Calculated properties

Within r²SCAN, SrNi4B4 [P4_2/n] is found to have an imaginary part of the interband dielectric function at 0.5 eV of 61, an imaginary part of the interband dielectric function at 0.75 eV of 44, an imaginary part of the interband dielectric function at 1 eV of 33, an imaginary part of the interband dielectric function at 1.25 eV of 22, an imaginary part of the interband dielectric function at 1.5 eV of 17 and an imaginary part of the interband dielectric function at 2 eV of 15.